the reaction MoBr4* → MoBr3* + Br* on Mo(110) precovered with 5.3 I per nm², 1.12 nm² cell; RPBE//rev-vdW-DF2 (remark: this method puts whole depositions too far uphill; the layer rearranges into a higher form than its reference, and a lower one may exist); reaction energy (each species adsorbed separately): -0.73 eV
the reaction HCN* → CH* + N* on Al-terminated Al3Ta(110); rev-vdW-DF2 (remark: not checked against measurements); reaction energy (each species adsorbed separately): -0.46 eV
amorphous Al2O3 with 7.2 OH per nm², reaction Mo(MeCp)(CO)2(NO) → Mo(MeCp)(CO)(NO)* + CO (Mo(MeCp)(CO)2(NO) = dicarbonyl(methylcyclopentadienyl)(nitrosyl)molybdenum) at a full inhibitor layer of (dimethylamino)trimethylsilane (bound by SiMe3(NMe2) + H* → SiC3H9* + C2H7N; 2.7 per nm²), less one molecule per cell,, 1.11 nm² cell; HSE06-D3(BJ)//r²SCAN+rVV10 (remark: not checked against measurements; one patch of a glass that a learned potential made; the slab has a lower form); reaction energy (from the separated reactants to the adsorbed products): -0.63 eV; reaction energy (from the separated reactants to the separated products): -0.23 eV
SiBr3Cl(ads) → SiBr3(ads) + Cl(ads) on Si-terminated tetragonal WSi2(112); optB88-vdW//rev-vdW-DF2 (remark: not checked against measurements); reaction energy (each species adsorbed separately): -1.60 eV
amorphous SiO2 with 4.1×10¹⁴ OH/cm², reaction O-[C4H12NSi]* + MoF6 → O-MoF5* + [C4H12NSi]F at a full inhibitor layer of bis(dimethylamino)dimethylsilane (bound by SiMe2(NMe2)2 + H* → SiC4H12N* + C2H7N; 2.1 per nm²), less one molecule per cell,, A = 1.45 nm² per cell; r²SCAN+rVV10 (remark: not checked against measurements; one patch of a glass that a learned potential made; the reference layer relaxed to a lower form; the slab has a lower form); reaction energy (from the separated reactants to the adsorbed products): -0.05 eV; reaction energy (from the separated reactants to the separated products): -0.02 eV
F/NH-terminated amorphous Si3N4 (4.3 F nm⁻², 4.3 NH nm⁻²), reaction F* + Hf(NMe2)4 → NMe2* + HfF(NMe2)3 (Hf(NMe2)4 = tetrakis(dimethylamido)hafnium), A = 1.16 nm² per cell; optB88-vdW//r²SCAN+rVV10 (remark: not checked against measurements; its edge-sharing tetrahedra may be unusually reactive; one patch of a glass that a learned potential made; the slab has a lower form); reaction energy (from the separated reactants to the separated products): -0.49 eV
decomposition of the RuO adsorbate to Ru and O adatoms on ruthenium (10-15); rev-vdW-DF2 (remark: this method puts whole depositions too far uphill); reaction energy (each species adsorbed separately): -0.02 eV
amorphous HfO2 with 6.7×10¹⁴ OH/cm², reaction Hf(NEtMe)4 → HfC12H32N4(H)* (in which the surface's O-H bond parts, with what it took from the surface in brackets; Hf(NEtMe)4 = tetrakis(ethylmethylamido)hafnium) at a full inhibitor layer of bis(dimethylamino)dimethylsilane (bound by SiMe2(NMe2)2 + H* → SiC4H12N* + C2H7N; 1.7 per nm²), A = 1.19 nm² per cell; HSE06-D3(BJ)//r²SCAN+rVV10 (remark: not checked against measurements; a product has no bond to the surface, and might desorb; one patch of a glass that a learned potential made); reaction energy (from the separated reactants to the adsorbed products): -0.77 eV